GaB2P3 (Imm2) / SevenNet-l3i5 (machine-learned potential) / elastic Debye temperature: 614.3 K
La₄RuAu (C2/c) / PBEsol / elastic Debye temperature: 143.5 K